Calculated properties

With r²SCAN, we obtain for SnMn4Mg in #216 an atomic volume of 13.1 Å³ per atom. Calculations on SrCaO2 in P4/mmm (at 2 GPa) with r²SCAN yield a lowest ω_opt(Γ) (< 0 if imaginary) of 157.0 cm⁻¹, an average lattice thermal conductivity at 300 K of 10.44 W/m-K, a κ_lat ⊥ c at 300 K of 10.93 W/m-K, a lattice thermal conductivity κ_L along c at 300 K of 9.443 W/m-K and an average κ_L at 300 K (isotopically pure) of 10.53 W/m-K. With PET-MAD-S 1.6+D3(BJ) (machine-learned potential), we obtain for As3PTe6 in #8 a K_0 of 22 GPa. Calculations on Al3Cu2PdZr2Sc in #38 with GGA-PBEsol yield a ΔH_f of -0.58 eV per atom. With N12, we obtain for AlZnPtRu in #216 a density of states within about 0.2 eV of the Fermi energy of 0.303 states/eV per atom, a Fermi-surface average of v_F of 7.565 10⁵ m/s, a shear modulus (VRH average) of 92.86 GPa, a polycrystalline Young's modulus (Hill) of 241.8 GPa, a single-crystal elastic constant C11 of 311.0 GPa and a single-crystal elastic constant C12 of 150.0 GPa. Calculations on Sc2Zr2CoNiZn2 in I4mm with GGA-PBEsol yield a calculated energy gap of 0.00 eV. Calculations on PbHf2SiO8 in #35 with GGA-PBEsol yield a ΔH_f of -2.64 eV per atom. Calculations on Lu2YAlO6 in R-3 (on the lattice of La2YAlO6) with PET-MAD-S 1.6+D3(BJ) (machine-learned potential) (remark: without LO-TO splitting) yield a top zone-centre optical mode of 622 cm⁻¹. With EAM (force field), we obtain for Pt2TaMg in #25 (remark: doubtful; without LO-TO splitting) a top zone-centre optical mode of 350 cm⁻¹. With GGA-PBEsol, we obtain for Sc2In2S in R-3m (-1% uniaxial strain along [11-20]) (remark: without LO-TO splitting) a top zone-centre optical mode of 377 cm⁻¹. Calculations on In2TeS in #31 with GGA-PBEsol (remark: doubtful: the k-points may have missed a band edge, or a crossing of bands) yield an effective mass of electrons of 0.24 m0. Calculations on PtGeS in #198 with optB88-vdW yield an atomic volume of 17.8 Å³ per atom. With GGA-PBEsol, we obtain for PbGaIO6 in #149 (biaxially strained by -0.5% in the (0001) plane) an E_strain of 0.548 meV per atom and a mean in-plane stress σ_∥ (positive = tensile) of -1.271 GPa. With PET-MAD-S 1.6 (machine-learned potential), we obtain for Cu3AsS4 in P-43m (+3% biaxial strain in the (111) plane) (remark: without LO-TO splitting) a top zone-centre optical mode of 307 cm⁻¹. With r²SCAN, we obtain for SnGa2Rh2 in #164 (remark: without LO-TO splitting) a top zone-centre optical mode of 232 cm⁻¹. Calculations on Zn4ScCa in #47 with r²SCAN yield a unit cell dimension a of 3.338 Å, a cell parameter along the b axis of 4.393 Å, a lattice parameter c of 7.691 Å, a mass per unit volume of 5.102 g/cc, an average nearest-neighbor distance of 2.671 Å and a shortest Ca–neighbor distance in the first coordination shell of 3.077 Å.